First-principles data

* wurtzite AlN, defect pair of B incorporated on the Al sublattice and Ge incorporated on the Al sublattice, charge 0, spin 1/2, about C1 symmetry, nucleus: Al with 4 N at 1.85 to 1.90 Å, 3.24 Å from the atom with the most spin: r2SCAN on HSE06 geometries (remark: this charge is never the stable one) quadrupole coupling eQVzz/h of ²⁷Al 2.05 MHz, net spin on the atom (in its Voronoi cell) 0.019 electrons